{"formula": "ZnRuHf2", "sg": "P4/mmm, no. 123", "xc": "r²SCAN", "electrons per atom (filled shells, Hf 5d)": 3.2, "band centre from the Fermi level (filled shells, Hf 5d) [eV]": -2.47, "electrons per atom (filled shells, Ru 4d)": 7.3, "band centre from the Fermi level (filled shells, Ru 4d) [eV]": -2.73, "electrons per atom (filled shells, Zn 3d)": 9.9, "band centre from the Fermi level (filled shells, Zn 3d) [eV]": -7.57}
{"formula": "Sn2CaSb2", "sg": "Cmcm, no. 63", "xc": "r2SCAN+rVV10", "electrons per atom (filled shells, Sn 5s)": 1.7, "band centre from the Fermi level (filled shells, Sn 5s) [eV]": -6.61, "electrons per atom (filled shells, Sn 5p)": 2.3, "band centre from the Fermi level (filled shells, Sn 5p) [eV]": -3.57, "electrons per atom (filled shells, Sb 5s)": 1.8, "band centre from the Fermi level (filled shells, Sb 5s) [eV]": -9.15}